DFT results

Crystal & System & Method & Remark & Result \\
\hline
O vacancy with added F near the amorphous SiO$_2$/amorphous InGaZnO$_4$ interface & 0.3 angstroms inside the SiO$_2$ (amorphous) from interface 1 & HISS & one site in one model; a nearby site is lower; a lower state of another sort isn't counted; not checked against measurements & binding energy E$_b$ referenced to an isolated F atom, positive for a bound state, for the Fermi level at the valence band maximum of amorphous InGaZnO$_4$ 3.15 eV; detachment energy of fluorine as a free atom when the Fermi level lies at midgap of amorphous InGaZnO$_4$ 4.93 eV \\
O vacancy with added F near the amorphous HfO$_2$/amorphous In$_3$GaZn$_2$O$_8$ interface & 0.5 angstroms inside the In$_3$GaZn$_2$O$_8$ (amorphous) from interface 2 & r2SCAN & one site in one model; the defect moves or rebonds away from this site; a lower structure may be missing; not checked against measurements & binding energy E$_b$ referenced to an isolated F atom, positive for a bound state, for the Fermi level at the valence band maximum of amorphous In$_3$GaZn$_2$O$_8$ 3.16 eV; detachment energy of fluorine as a free atom when the Fermi level lies at midgap of amorphous In$_3$GaZn$_2$O$_8$ 3.75 eV; fluorine binding energy (positive when bound, relative to the free atom) for E$_F$ at the bottom of the conduction band of amorphous In$_3$GaZn$_2$O$_8$ 4.34 eV \\
O vacancy with added F near the amorphous HfO$_2$/amorphous InGaZn$_4$O$_7$ interface & 0.6 angstroms inside the InGaZn$_4$O$_7$ (amorphous) from interface 1 & HSE06 & one site in one model; not checked against measurements & F binding energy at fixed charge state q = +1 (free-atom reference, positive = bound) 6.10 eV \\
W on Ga's site with added F near the interface of amorphous Al2O3 on amorphous InGaZnO4 & 0.5 Å into the amorphous InGaZnO4 from interface 1 & HISS & one site in one model; includes a wider rearrangement of the stack; not checked against measurements & F binding energy at fixed charge state q = +2 (free-atom reference, positive = bound) 4.92 eV; binding energy E$_b$ referenced to an isolated F atom, positive for a bound state, for the Fermi level at the valence band maximum of amorphous InGaZnO$_4$ 0.61 eV; detachment energy of fluorine as a free atom when the Fermi level lies at midgap of amorphous InGaZnO$_4$ 2.38 eV; fluorine binding energy (positive when bound, relative to the free atom) for E$_F$ at the bottom of the conduction band of amorphous InGaZnO$_4$ 4.24 eV \\